DFT results

r2SCAN+rVV10 run on CsDySb2Se5 [Pnma] finished: modulus of rigidity = 16 GPa, Young's modulus E = 42 GPa
r2SCAN run on LiAuGe2Cl6 [P1] finished: compression modulus = 8 GPa
r2SCAN+U run on BaSrCu4O4 [I-4m2] finished: ρ_calc = 5.80 g/cm3, ΔE vs. competing phases = 9 meV/atom
r2SCAN run on Hf5C4Cl2 [P-3m1] finished: photon-energy span of the hyperbolic band = 0.00 eV, chroma √(a*² + b*²) = 17, L* = 57, a* (CIE 1976 L*a*b*) = 1, b* (yellowness/blueness) = -17, minimum plasma energy over polarizations = 0.92 eV
r2SCAN run on lithium calcium oxide (Li2CaO) [P3m1] finished: ρ_calc = 1.54 g/cm3, ΔE vs. competing phases = 83 meV/atom, cohesion energy = 3.55 eV/atom, density of states at the Fermi energy = 0.25 per eV per atom
r2SCAN run on BeAl2SiP4 [I-4], (100) surface finished: γ_surf = 1.44 J m⁻²
r2SCAN run on Cs2RbHf3Ge3SbO16(1 2 0) slab [Pc] finished: γ_surf = 0.80 J m⁻²
r2SCAN run on AuBS2 [I-42d] finished: ρ_calc = 7.05 g/cm3, ΔE vs. competing phases = 225 meV/atom, cohesion energy = 4.01 eV/atom
r2SCAN run on indium gallium oxide (In2Ga3O7) [R-3m] finished: ρ_calc = 6.19 g/cm3, ΔE vs. competing phases = 107 meV/atom, cohesion energy = 4.61 eV/atom, density of states at the Fermi energy = 0.07 per eV per atom
Boltzmann equation in r2SCAN run on Pd3SnO8 [C2/m], temperature: 300 finished: directionally averaged lattice thermal conductivity κL at room temperature from the r2SCAN phonon BTE = 35.14 W/m-K, lowest directional κL at room temperature (r2SCAN) = 4.14 W/m-K, r2SCAN anisotropy ratio (max/min) of the lattice thermal conductivity κL at room temperature = 18.7, mean fractional phonon linewidth ⟨Γ/ω⟩ at room temperature from r²SCAN = 0.5 %, wave-like tunneling fraction of the lattice thermal conductivity at room temperature from the Boltzmann transport equation with r2SCAN = 0.80 %
linear response in r2SCAN run on LiC5 [C2/m], spin-orbit: if heavy finished: electron-phonon coupling parameter λel-ph = 0.39
r2SCAN+rVV10 run on InSiSe3 [P-31m] finished: computed difference between the minimum direct gap and the fundamental band gap of the freestanding monolayer = 0.16 eV, monolayer ionization potential = 6.22 eV, vacuum potential step across an isolated monolayer = 0.00 eV, computed bandgap difference ΔEg (isolated layer minus bulk crystal) = 0.69 eV, 2D magnetization M2D of a freestanding layer = 0 μB per nm²
r2SCAN+U run on barium mercury manganese oxide (Ba6HgMn4O15) [R32] finished: ΔEf = -2.46 eV/atom
r2SCAN run on Fe6CoSn [R-3m] finished: magnetic moment per atom = 2.24 μB/atom
r2SCAN run on Hg3FeO6 [P-1] finished: compression modulus = 58 GPa
Boltzmann equation in r2SCAN run on layered lithium niobite, temperature: 300 finished: mean phonon thermal conductivity at room temperature calculated with the r2SCAN functional = 20.1 W/m-K, minimum over directions of the lattice thermal conductivity κl at room temperature from r2SCAN Boltzmann transport = 5.29 W/m-K, max/min LTC anisotropy at room temperature (DFT-r2SCAN + BTE) = 5.21, r2SCAN BTE mode-averaged phonon linewidth normalized by frequency at room temperature = 1.60 %, wave-like tunneling fraction of the lattice thermal conductivity at room temperature from the Boltzmann transport equation with r2SCAN = 1.00 %